Calculated properties

gallium phosphide (GaP) [F4̄3m], As_Ga substitutional defect at a 30° Shockley partial with P core, Burgers vector 1/6⟨112⟩, line along ⟨110⟩, glide plane (111), core structure: glide set, with its core atoms paired along the line, one defect per 15.4 Å of line | HSE06 on r2SCAN geometries (remark: the same calculation in r2SCAN missed its lab check in Si) | defect–dislocation interaction energy at EF = Eg/2 above the VBM, attraction counted as positive, charge 0 at the core and +1 in bulk 1.23 eV | defect–dislocation binding energy for q = 0, positive for attraction 1.30 eV
indium phosphide (InP) [F4̄3m], C_P substitutional defect at a 90° Shockley partial with In core, Burgers vector 1/6⟨112⟩, line along ⟨110⟩, glide plane (111), core structure: glide set, with the double-period reconstruction, one defect per 16.7 Å of line | dielectric-dependent r2SCAN hybrid on r2SCAN geometries (remark: the same calculation in r2SCAN missed its lab check in Si; includes the potential of a charged line, which depends on the cell) | dislocation binding energy (positive = attractive), EF at 64% of the gap above the VBM, charge +1 at the core and -1 in the bulk 0.35 eV
silicon (Si) [Fd3̄m], undissociated screw dislocation with interstitial Si at its core,, Burgers vector 1/2⟨110⟩, line along ⟨110⟩, core structure: glide set, reconstructed with a double period, one defect per 15.4 Å of line | HSE06 on r2SCAN geometries (remark: the same calculation in r2SCAN missed its lab check; may include the metastable core's own relaxation; the clean core has a lower form) | defect–dislocation interaction energy at EF = Eg/2 above the VBM, attraction counted as positive, charge 0 at the core and +2 in bulk 2.48 eV | defect–dislocation binding energy for q = 0, positive for attraction 2.78 eV | defect–dislocation binding energy for q = -1, positive for attraction 2.94 eV
cadmium telluride (CdTe) [F4̄3m], Cu_i at the Cd-terminated core of the 30° Shockley partial, Burgers vector 1/6⟨112⟩, line along ⟨110⟩, glide plane (111), core structure: glide set, unreconstructed, one defect per 18.5 Å of line | DFT-r2SCAN (remark: this method missed its lab check in Si; includes the potential of a charged line, which depends on the cell) | defect–dislocation binding energy for q = +1, positive for attraction 0.09 eV
gallium antimonide (GaSb) [F4̄3m], Cu_i at the Ga-terminated core of the 90° Shockley partial, Burgers vector 1/6⟨112⟩, line along ⟨110⟩, glide plane (111), core structure: glide set, with the double-period reconstruction, one defect per 17.3 Å of line | DFT-r2SCAN (remark: this method missed its lab check in Si; includes the potential of a charged line, which depends on the cell) | defect–dislocation interaction energy, attraction counted as positive, Fermi energy 0.07 eV above the valence band edge 0.74 eV | defect–dislocation interaction energy, attraction counted as positive, Fermi energy 0.37 eV above the valence band edge 0.74 eV
aluminum nitride (AlN) [P6₃mc], Sc replacing Al at a screw-type threading dislocation with a c-type Burgers vector, Burgers vector [0001], line along [0001], lowest core structure found, one defect per 10.0 Å of line | dielectric-dependent r2SCAN hybrid on r2SCAN geometries (remark: the same calculation in r2SCAN missed its lab check in Si) | defect–dislocation binding energy for q = 0, positive for attraction 2.56 eV
silicon carbide (SiC) [P6₃mc], Ge_Si at the Si core of the vacancy-type Frank partial dislocation, 4H polytype, Burgers vector 1/4[0001], line along ⟨11-20⟩, fault plane (0001), lowest core structure found, one defect per 12.3 Å of line | dielectric-dependent r2SCAN hybrid on r2SCAN geometries (remark: the same calculation in r2SCAN missed its lab check in Si) | defect–dislocation binding energy for q = 0, positive for attraction 0.41 eV
gallium nitride (GaN) [P6₃mc], N-site O at an a-type TED, Burgers vector 1/3⟨11-20⟩, line along [0001], glide plane (1-100), core structure: 8 ring, one defect per 10.4 Å of line | HSE06 on r2SCAN geometries (remark: the same calculation in r2SCAN missed its lab check in Si; the clean core has a lower form, which was corrected for) | defect–dislocation binding energy for q = +1, positive for attraction 1.15 eV